| Crystal | Space group | Theory | Result |
|---|---|---|---|
| LaMg3P3 (lanthanum magnesium phosphide) | R-3 | DFT-r2SCAN | m_e* (∥ ab) 0.43 mₑ; conduction-band effective mass along c 4.2 mₑ |
| KLiTiN2 (potassium lithium titanium nitride) | C2/m | DFT-r2SCAN | electron mass 9° off the c-axis 0.87 mₑ; m_e* (9° from a*) 2.0 mₑ; m_e* along b 2.2 mₑ |